DFT-r2SCAN run on CaNi₅ in P6/mmm, (101̄1) face, top layer half a layer of Ni, then Ni and Ni finished: work function φ = 4.2 eV
r2SCAN+rVV10 run on NbSe₀.₅S₁.₅ in P6₃/mmc, random solid solution finished: avg. NN spacing (Nb–Se) = 2.61 Å, avg. NN spacing (Nb–S) = 2.48 Å
DFT-r2SCAN run on tantalum heminitride in P3̄1m, (0001) face, top layer N, then 3 Ta and, on the other side, top layer 3 Ta, then 2 N finished: average surface energy = 3.11 J m⁻², mean surface stress (f_xx + f_yy)/2 (tension positive) = 1.6 N/m
DFT-r2SCAN run on hexagonal diplatinum silicide, (0001) face, top layer Pt₃Si₂, then Pt₃Si and, on the other side, top layer Pt₃Si, then Pt₃Si₂ finished: average surface energy = 1.65 J m⁻², mean surface stress (f_xx + f_yy)/2 (tension positive) = 2.3 N/m